O vacancy with added H near the interface of SiO2 on the polar faces of 4H-SiC (model 3), d = 0.8 Å into a-SiO2 from interface 1, 4H-SiC(0001) Si face / a-SiO2 by HSE06 hybrid DFT (remark: one site in one model; the passivant doesn't stay bonded at the defect) => total spin moment in charge state +2 1 μ_B, length of the shortest bond formed by the H atom, with O, charge state +2 0.991 Å, IAO charge on the hydrogen atom (q = +2) 0.42 e, maximum Hirshfeld spin moment on a single atom (Si), charge state +2 0.24 μ_B
monoclinic ZrO2 in P21/c, La on Zr's site next to Nb on Zr's site, charge -1, spin 1/2, about C1 symmetry, nucleus: Nb with 7 O at 1.98 to 2.29 Å, part of the defect and with the most spin by r2SCAN on HSE06 geometries (remark: transition-metal guests' couplings missed their lab check; much of the isotropic part may be the PAW potential's error; the PAW potential put a test molecule's isotropic part far off; the orbital term is left out, and may be large; in a test radical the isotropic part was over 25% off the all-electron value) => isotropic hyperfine parameter a(⁹³Nb) -265 MHz
aqueous cleavage of the Si-C bond of SiF3-CH2SiH3 (a cluster model of SiC or SiCO) by water (helped by ethylenediamine), associative pathway, 3 additional explicit waters, etchant concentration 1 mol/L by ωB97M-V/C-PCM//B3LYP-D4 (remark: this method missed its lab check) => Gibbs energy of activation at 25 °C taken as the largest increase from the reactants or any preceding minimum 138.0 kJ/mol, per-bond log10 TST rate (rate in s⁻¹) for 1 M etchant at T = 25 °C -11.4
Si4O5N2/Si(001) interface, O atom (bonded to 2 Si at 1.62 Å with an angle of 175°; 4.9 Å from the defect's centre; 0.5 Å into the amorphous Si4O5N2 from the interface) at an O vacancy (charge 0; 4.7 Å into the amorphous Si4O5N2 from the interface) in a stack by HSE06 hybrid DFT (remark: one small model of the interface) => net charge on O from ground-state IAO population analysis -0.90 e
a-InGaZnO (In:Ga:Zn = 1:2:1), O atom (bonded to 3 Ga; 3.64 Å from the defect) at an O vacancy (charge +2; the missing O was bonded to 1 In and 2 Zn; nearest metals Zn at 2.0 Å, In at 2.0 Å, Zn at 2.1 Å, Ga at 3.5 Å and In at 3.7 Å) by LAK on r2SCAN geometries (remark: such values missed their lab check; a learned potential made the glass; includes a lasting rearrangement of the glass) => ¹⁷O C_Q 3.82 MHz
SiO2(101) (α-cristobalite, 4.9 single silanols/nm²), reaction O-WF5* + tBuOH → O-WF4(OtBu)* + HF (co-reactant's ligand exchange; following O-H* + WF6 → O-WF5* + HF; the grafted W is bonded to one O of the surface), simulation box cross-sectional area: 1.63 nm2 by r2SCAN+rVV10 (remark: not checked against measurements) => ΔE_ads of the pre-reaction complex (negative when bound) -1.01 eV, reaction energy from separated reactants to separated products -0.48 eV, pre-desorption reaction energy E_rxn (vs. separated reactants) -0.66 eV, desorption energy of the gaseous byproduct 0.18 eV
wurtzite AlN with Sr on 25% of the cation sites and Sn on 25% of the cation sites, stress-free, one quasi-random Al24Sr12Sn12N48 cell, single domain by r2SCAN meta-GGA (remark: not checked against measurements; the gap is narrow, which makes responses unsure) => piezoelectric constant e33 1.33 C/m², piezoelectric constant e31 -0.13 C/m², piezoelectric constant e15 -0.17 C/m², clamped-film piezoelectric coefficient e31,f -0.64 C/m²
N on O's site near the interface of Al2O3 on GaN(0001), 1.8 Å into the amorphous Al2O3 from interface 2, the N face, (000-1), of GaN against Al2O3, at a site bonded to 3 Al, Fermi level at the VBM of GaN, against N2 molecules and O2 molecules by HSE06 hybrid DFT (remark: one site in one model; includes a wider rearrangement of the stack; not checked against measurements) => formation energy (q = +2) 4.07 eV
amorphous InGaZnO4 with a low mass density of 5.53 g cm⁻³, H atom (of a hydroxyl; nearest O at 0.973 and 2.20 Å; its O has Zn at 1.96 Å (which has 5 O), Ga at 2.10 Å (5 O), Zn at 2.40 Å (5 O)) at interstitial H (charge +1; as a hydroxyl; nearest metals Zn at 2.4 Å, Ga at 2.7 Å, Zn at 2.8 Å, Ga at 2.8 Å and Zn at 2.9 Å) by LAK on r2SCAN geometries (remark: such values missed their lab check, which had only other elements; a learned potential made the glass) => quadrupolar coupling C_Q(²H) 0.275 MHz, quadrupolar asymmetry parameter η_Q 0.06
Ti→Ru substitution at the coincident-site-lattice interface of C54 TiSi2(001) and body-centered cubic Ta(110), 1 solute atom per 1.18 nm², 6:15 surface cell match, 10.7° rotation, Ta strained by 1.6% and 0.2%, a < b < c setting by DFT (PBEsol) (remark: the same calculation in r2SCAN missed its lab check; an idealized interface, with no sites tried inside the Ta; the conductor would break within itself first) => effect of solute on work of separation, per solute atom, Rice-Wang (positive = cohesion-enhancing, negative = embrittling), Ta-side fracture surface carrying the solute 2.30 eV
Ni-site P at the (111) twin boundary in NiSi (MnP structure type), 1.14 nm² per solute atom by RPBE (remark: not checked against measurements; the cut leaves faces that lie above the crystal's plain ones) => Rice-Wang strengthening energy per solute atom (positive = strengthening, negative = embrittling), solute left at its as-cleaved site -2.05 eV
Si(100)-(2×1), with one H on each dimer atom, Cl atom (in Cl4HMo; bonded to Mo; 2.3 Å above the adsorbate-free surface's top heavy atom; one of 3 alike) of reacted MoOCl4 (split into Cl4Mo (on H) and O (on Si)), coverage 0.85 per nm² by PBEsol ΔSCF on r2SCAN+rVV10 geometries (remark: not checked against measurements; other products may be lower) => Cl 2p3/2 binding energy shift relative to Cl bonded to Mo in gas-phase MoOCl4 -2.07 eV
decomposition of C2H5* into CH3CH* and H* over Si/Ti-terminated TiSi2(131) in the C54 phase (lattice constants ordered a < b < c) by harmonic transition-state theory on optB88-vdW//rev-vdW-DF2 (remark: the same calculation in rev-vdW-DF2 missed its lab check on barriers) => log10 of the rate constant of the forward reaction in s⁻¹ at 200 °C 6.4, log10 of the rate constant of the forward reaction in s⁻¹ at 300 °C 7.5, log10 of the rate constant of the forward reaction in s⁻¹ at 400 °C 8.3, log10 of the backward rate constant in site⁻¹ s⁻¹ at 300 °C and unit coverages 5.9
(In, Sb) co-doped anatase TiO2 (1 In_Ti + 1 Sb_Ti in 16 f.u.), lowest-energy config. found, stress σ = 0 by DFT (PBEsol) (remark: the same calculation in r2SCAN+rVV10 missed its lab check; the rutile cell can't hold a distortion that may lower it; these methods wrongly put other TiO2 phases below rutile) => total-energy difference (this phase minus rutile) -26.3 meV per formula unit
shorted FeCAP made of (001)-oriented Pca21 Hf0.5Zr0.5O2 and (111)-oriented, titanium-terminated TiN electrodes, 8 cation planes thick, ordered alloy, rock-salt TiN strained to fit the film, abrupt single-domain model, polarization counted from cubic fluorite, with W in place of all the outermost cations and 1 O added for each outermost cation at its top interface, polarized toward the top interface by TASK on r2SCAN+rVV10 geometries (remark: not checked against measurements; sensitive to spin; the reference film became distorted at an interface) => ΔΦ_Bn (top interface, vs. stoichiometric interface) 2.11 eV
silicon substituted on the hafnium site at the 180° domain wall on (010) in ferroelectric Pca2_1 HfO2, with the tetragonal pattern reversed and the polar layers in register, which is locally Pbca, at -2% biaxial strain across the polar axis, charge 0, defect at (0, 0, 0) of the non-polar parent's cell, one defect per 52 Å² of wall by r2SCAN+rVV10 (remark: not checked against measurements) => E_bind (defect–wall, positive when attractive) 0.015 eV, magnitude of the defect energy difference between the two domains 0.000 eV
amorphous In-Zn oxide (In:Zn = 1:5), O atom (bonded to 2 In and 2 Zn; 3.04 Å from the defect) at an O vacancy (charge 0; the missing O was bonded to 4 Zn; nearest metals Zn at 1.6 Å, Zn at 1.8 Å, Zn at 1.8 Å, Zn at 2.2 Å and Zn at 2.7 Å) by LAK on r2SCAN geometries (remark: such values missed their lab check; a learned potential made the glass; it may ionize in a larger cell) => ¹⁷O C_Q 2.30 MHz
gaseous C2HF3, name: trifluoroethylene by binary-encounter-Bethe (BEB) theory on G0W0 levels//ωB97X-D3(BJ) (remark: not checked against measurements) => electron-impact ionisation rate coefficient for Maxwellian electrons at kT = 2 eV 6.4e-17 m³/s, electron-impact ionisation rate coefficient for Maxwellian electrons at kT = 3 eV 6e-16 m³/s, electron-impact ionisation rate coefficient for Maxwellian electrons at kT = 5 eV 4.8e-15 m³/s, electron-impact ionisation rate coefficient for Maxwellian electrons at kT = 10 eV 3.3e-14 m³/s
SiCl adsorbed on Si-terminated Mo3Si(110) precovered with 8.9 C per nm², 1.35 nm² cell by optB88-vdW//rev-vdW-DF2 (remark: the same calculation in rev-vdW-DF2 missed its lab check on clean surfaces; the surface itself rearranges; the layer rearranges into a higher form than its reference, and a lower one may exist; may include a further rebuilding of the surface) => reaction energy to form it from the gases SiH4, HCl and H2 -0.80 eV
amorphous MgSiO3 with one added Rh atom, charge state q = 0, arithmetic mean over cells by PBEsol on r2SCAN geometries (remark: not checked against measurements; a learned potential made the glass) => migration energy barrier to a distance of 10 Å, referenced to the lowest site 1.50 eV
TiTaN2 in I41/amd, Sb migration by the vacancy mechanism, an ordered alloy, on N's site, paired with a vacancy of N by optB86b-vdW on r2SCAN geometries (remark: not checked against measurements) => solute–vacancy binding energy (positive = attractive) 0.98 eV
reaction Ru(acac)3(g) + 11/6 Al(CH3)3(g) → Ru(s) + 11/6 Al(acac)(CH3)2(g) + 2/3 CH3CHO(g) + 11/4 C2H4(g) + 5/6 CO2(g), acac: acetylacetonate by optB88-vdW//rev-vdW-DF2 (remark: this method missed its lab check, putting depositions too far uphill) => E_elec(products) − E_elec(reactants) -2.27 eV, ΔG_rxn (200 °C, each gas at 1 bar) -4.67 eV, ΔG_rxn (300 °C, each gas at 1 bar) -5.14 eV, ΔG_rxn (400 °C, each gas at 1 bar) -5.59 eV
beta-Ga2O3 in C2/m, C on O's site next to Mg on Ga's site, charge 0, spin 1/2, on the O site with 3 Ga at a mean 1.91 Å and the Ga site with 6 O at a mean 2.00 Å, about C1 symmetry, nucleus: Mg with 5 O at 1.98 to 2.10 Å, part of the defect, 2.74 Å from the atom with the most spin by DD-PBE0 on HSE06 geometries => ²⁵Mg quadrupolar coupling constant C_Q 13.4 MHz, net unpaired spin inside the atomic Voronoi polyhedron 0.031 electrons
CuCl(110), ligand transfer Cl* + Hdmae → dmae* + HCl (dmae = 2-dimethylaminoethoxide), which hands dmae to a top Cu atom (originally bonded to 3 Cl), 1.60 nm² cell by rev-vdW-DF2//r2SCAN+rVV10 (remark: r2SCAN+rVV10 missed its lab check on barriers; a bond has opened before the start, over an unknown barrier; a lower path may exist; the saddle may be that of another motion; the whole slab distorted, so it may not be the real surface) => transition-state energy vs. reactants at infinite separation 0.73 eV, reverse activation energy from the adsorbed products 0.14 eV
the gas-phase dissociative electron attachment e⁻ + SiF3(StBu) → SiF2(StBu)⁻ + F by CCSD(T)//ωB97X-D3(BJ) (remark: not checked against measurements) => thermodynamic threshold energy at 0 K 4.68 eV
gold in Fm-3m, one nitrogen atom captured by a single vacancy, equilibrium vacancies, 1 bar N2, compound formation excluded by r2SCAN+rVV10 on rescaled r2SCAN geometries (remark: not checked against measurements) => log10 of the equilibrium concentration of dissolved N in atoms per host atom at 100 °C -59.5, log10 of the equilibrium concentration of dissolved N in atoms per host atom at 400 °C -34.4, log10 of the equilibrium concentration of dissolved N in atoms per host atom at 800 °C -22.7
Si substituted at the Ru position in non-crystalline Ru46W28N26, averaged over the different sites by PBEsol on r2SCAN geometries (remark: not checked against measurements; a learned potential made the glass; some hops differ from the host atom's; only 1 site gave a value; sites were chosen for an easy hop of the host's atom) => binding energy with an adjacent ruthenium vacancy, positive when binding is favorable 0.31 eV, vacancy-hop activation energy relative to Ru self-diffusion (migration barrier difference minus binding energy) -1.08 eV
one Se atom on free-standing monolayer 1H-MoS2 with O in place of one S of the upper face, at the transition state for passing through by r2SCAN+rVV10 (remark: bonds of the sheet break open; new bonds form within the sheet) => calculated E_LUMO − E_HOMO at Γ (81 sheet atoms per periodic cell) 0.46 eV
moly disilicide in I4/mmm, vacancy-assisted Ir migration, on the Mo sublattice, in a pair with one Mo vacancy by optB86b-vdW on r2SCAN geometries (remark: not checked against measurements; an upper bound; activation energies built on it missed their lab check) => activation energy for migration within the (001) plane 5.80 eV, upper limit on the migration energy for diffusion in all three dimensions 8.75 eV, highest saddle-point energy for solute jumps, relative to the most stable solute–vacancy pair 4.10 eV
divanadium nitride in P-31m, vacancy-assisted Zr migration, substitutional on the V site, paired with a V vacancy, chemical potentials limited by the elemental phases or spontaneous vacancy formation, competing compounds neglected by PBEsol on r2SCAN geometries (remark: the same calculation in r2SCAN missed its lab check; diffusion in real samples may be far faster) => diffusion activation energy at the equilibrium vacancy concentration under V-rich conditions 5.39 eV, diffusion activation energy at the equilibrium vacancy concentration under N-rich conditions 3.71 eV
polar orthorhombic (Pca21) ZrO2 with Er on 6.25% of the cation sites and compensating vacancies on 1.56% of the O sites, film constrained in plane to the (111) net of the polar phase, biaxially strained by 0%, own lowest-energy orientation, alloy modeled by one Zr30Er2O63 SQS by r2SCAN+rVV10 (remark: not checked against measurements) => film energy relative to the polar orthorhombic phase (Pca2_1) film 0.0 meV per formula unit
elementary step MoI4* + Al* ⟶ MoI3* + AlI* on Al-precovered Mo(110) at 14.3 Al per nm², slab area 1.12 × 10⁻¹⁴ cm² per cell by optB88-vdW//rev-vdW-DF2 (remark: the same calculation in rev-vdW-DF2 missed its lab check on clean surfaces' barriers) => transition-state energy relative to the separately adsorbed reactants 0.55 eV